Computed values

| crystal | method | remark | result |
|---|---|---|---|
| Rh(001) on top of In₂O₃(110) (bixbyite structure) | r2SCAN+rVV10 | this method failed a lab check: a work of adhesion's change between two substrates | work of separation (WoS) 2.16 J/m2; effective work of adhesion min(W_sep, 2γ_metal) 2.16 J/m2; wetting angle θ 107 deg |
| I4/mmm Y2BiO2(001) on P63/mmc AgCoO2(10-12) | r2SCAN+rVV10 with HSE06 band edges | this method failed a lab check: a barrier's change between two metals on one substrate | Schottky barrier Φn 0.86 eV; Schottky barrier Φp 1.93 eV |
| Ag(001) on top of MoO₂(100) (tugarinovite structure) | r2SCAN+rVV10 | - | work of separation (WoS) 1.09 J/m2; effective work of adhesion min(W_sep, 2γ_metal) 1.09 J/m2; wetting angle θ 99 deg; interfacial separation 2.04 angstrom |
| a-SiO₂ covered by Nb₃Cr | r²SCAN | a learned potential made the glass | WF_eff 3.943 eV; separated-electrode WF 3.752 eV |
| Pm-3m YMg(110) on F-43m ZnSe(110) | r2SCAN+rVV10 with HSE06 band edges | this method failed a lab check: a barrier's change between two metals on one substrate | Schottky barrier Φn 0.36 eV; Schottky barrier Φp 1.98 eV |
| film of Fm-3m K₂S(111) on R-3 CaSnF₆(01-12) | r2SCAN+rVV10 with HSE06 band edges | - | valence band offset ΔEv (positive if lower in CaSnF₆) 7.34 eV; conduction band offset ΔEc (positive if lower in CaSnF₆) 2.72 eV |
| Al₀.₅₆₂₅Ga₀.₄₃₇₅As₀.₉₃₇₅Sb₀.₀₆₂₅/In₀.₂₅Ga₀.₇₅As (substrate: InP(001)) | HSE06 + spin-orbit coupling | - | conduction band offset ΔEc (positive if lower in Al₀.₅₆₂₅Ga₀.₄₃₇₅As₀.₉₃₇₅Sb₀.₀₆₂₅) -0.672 eV; valence band offset ΔEv (positive if lower in In₀.₂₅Ga₀.₇₅As) -0.165 eV; calculated Eg(Al₀.₅₆₂₅Ga₀.₄₃₇₅As₀.₉₃₇₅Sb₀.₀₆₂₅) 1.445 eV; calculated Eg(In₀.₂₅Ga₀.₇₅As) 0.609 eV |
| P-6m2 ZrTe(10-10)/Cmm2 V₂MoO₈(010) interface | r2SCAN+rVV10 with HSE06 band edges | this method failed a lab check: a barrier's change between two metals on one substrate | Schottky barrier Φn 0.04 eV; Schottky barrier Φp 1.91 eV |